crystal  symmetry  case  functional  remark  result
CoLi2GeS4  Pc  -  HSE  -  calculated maximum gap around the Fermi energy 2.993 eV; calculated electronic gap between occupied and empty levels 2.993 eV; largest on-site spin moment 2.585 Bohr magnetons
Pb2AlHf5  I4/mcm  -  PET-MAD-S 1.6 (machine-learned potential)  without LO-TO splitting  highest phonon wavenumber at q = 0 (without LO–TO splitting) 333 cm⁻¹
Au2Sn  I4/mmm  (101) surface, 6.8 Å film  HSE  -  DOS near E_F (about ±0.2 eV) 0.296 states/eV per atom
cubic double perovskite NbAlSr2O6  -  Ni_Al, substitution level 1/4  r²SCAN  doubtful  substitutional energy 6.11 eV
MgCd4Te5  R3m  -  HSE  -  lattice constant a 4.629 angstrom; c-axis length 56.62 angstrom; calculated density 5.272 g cm⁻³; mean NN distance 2.828 angstrom; shortest interatomic contact 2.800 angstrom
In4PdCa  P21/m  V_In^{0} (next to 6 In), 24-atom supercell  GGA-PBEsol  -  DOS near E_F (about ±0.4 eV) 0.414 states/eV per atom
W7V2(10-10) slab  P-3m1  thickness t = 3.8 Å  r²SCAN  -  mean NN distance 2.420 angstrom; distance between the top and bottom atomic planes of the slab 2.257 angstrom; shortest interatomic contact 2.271 angstrom
CuGeO3(010) slab  P21/c  thickness t = 13.5 Å  HISS  -  largest on-site spin moment 0.791 Bohr magnetons